First-principles data

| Crystal | Space group | Functional | Transverse acoustic velocity vT in polycrystalline form [km/s] | θD from the mean sound velocity [K] |
|---|---|---|---|---|
| BiSc₂SbO₈ | Immm, No. 71 | DFT (r2SCAN) | 3.779 | 542.9 |
| PtPdTa₈ | P1̄, No. 2 | DFT (r2SCAN) | 2.074 | 268.0 |
| Pt₇PdW₂Mo₂ | Pmm2, No. 25 | PET-OMat-S (machine-learned potential) | 2.527 | 338.2 |
| Tl₂MgSiTe₂Se₂ | C2, No. 5 | DFT (r2SCAN) | 1.411 | 150.1 |
| Zr₄SeS₇ | R3m, No. 160 | DFT (r2SCAN) | 2.775 | 316.3 |
| FeMnMo₂V₄ | Pmm2, No. 25 | PET-OMat-S (machine-learned potential) | 3.250 | 458.4 |
| Co₄Fe₃ | I4/mmm, No. 139 | DFT (PBEsol) | 3.545 | 530.9 |
| Be2AlGaSi2N6 | P1 | DFT (r2SCAN) | 6.377 | 1003 |
| ZnGeSbAs | I2₁2₁2₁, No. 24 | DFT (PBEsol) | 2.389 | 270.0 |
| Zr2TaNb3N2 | Imma | PET-OMat-S (machine-learned potential) | 2.598 | 348.6 |
| In2SnSiO6 | P31m | MACE-MPA-0 (machine-learned potential) | 2.511 | 328.7 |
| BiAc₂Li₄Rb₂Sb₃ | Cm, No. 8 | SevenNet-l3i5 (machine-learned potential) | 1.117 | 115.4 |
| Pt₃CuNi₄Co₂ | C2, No. 5 | PET-OMat-S (machine-learned potential) | 2.515 | 360.7 |
| NiPt₆FeMn | Fmm2, No. 42 | MACE-MPA-0 (machine-learned potential) | 2.166 | 295.9 |
| Mg₂SiGeO₆ | C2/m, No. 12 | MACE-MPA-0 (machine-learned potential) | 4.143 | 665.2 |
| ZrHfN | P2/m, No. 10 | DFT (PBEsol) | 2.606 | 348.0 |
| InGa2AlP2As2 | Fmm2 | SevenNet-0 (machine-learned potential) | 2.588 | 301.3 |
| BiBa₄I₅ | Immm, No. 71 | DFT (PBEsol) | 1.357 | 124.7 |
| NbTiZrSb | I4/mmm, No. 139 | PET-OMat-S (machine-learned potential) | 2.490 | 307.0 |
| Co₄CN | Fdd2, No. 43 | PET-OMat-S (machine-learned potential) | 3.590 | 572.1 |
| CaSrAs₂P₄ | P1, No. 1 | DFT (PBEsol) | 2.707 | 320.8 |
| Ni₄Pt₄Co | I4/mmm, No. 139 | DFT (PBEsol) | 2.476 | 354.0 |
| Co₄Ir₂V₃Ta | Amm2, No. 38 | PET-OMat-S (machine-learned potential) | 2.632 | 375.7 |
| Zn₄Cd₆Se₂TeS₇ | Pm, No. 6 | MACE-MPA-0 (machine-learned potential) | 1.853 | 211.0 |